Calculated properties

With r2SCAN+rVV10, we obtain for an O atom (in C2H5Cl2HfO2; bonded to H, C and Hf) of the adsorbed product of the step O-HfCl3* + glycol → O-HfCl2(OCH2CH2OH)* + HCl (earlier: HfCl4 binds at O-H and loses Cl as HCl) on α-cristobalite SiO₂ (101) with silanol number α_OH = 4.9 nm⁻² (single silanols) (coverage = 0.61/nm2) (remark: the product may have lower forms) a bond length d(O-H) of 0.96 Å, a bond length d(O-C) of 1.45 Å, a bond length d(O-Hf) of 2.32 Å and a perpendicular height above the outermost heavy atom of the adsorbate-free substrate of 2.8 Å.
Calculations on a surface O atom (bonded to H and Al, and to Mo of the adsorbate; 0.5 Å below the adsorbate-free surface's top heavy atom) beside intact adsorbed MoOCl4 on a-Al₂O₃ with OH coverage of 7.2 nm⁻² (coverage = 0.90/nm2) with r2SCAN+rVV10 (remark: one small patch, and a learned potential made the glass; the surface is metastable, as it has a lower form) yield a bond length d(O-H) of 0.96 Å, a bond length d(O-Al) of 1.87 Å and a substrate–adsorbate bond distance d(O–Mo) of 2.22 Å.
Calculations on a surface O atom (bonded to H and Hf, and to Si of the adsorbate; 0.1 Å below the adsorbate-free surface's top heavy atom; one of 2 alike) beside intact adsorbed SiCl4 on a-HfO₂ with OH coverage of 6.7 nm⁻² (coverage = 0.84/nm2) with r2SCAN+rVV10 (remark: one small patch, and a learned potential made the glass; at best metastable, as a reacted form is lower) yield a bond length d(O-H) of 0.97 Å, a bond length d(O-Hf) of 2.19 Å and a substrate–adsorbate bond distance d(O–Si) of 1.81 Å.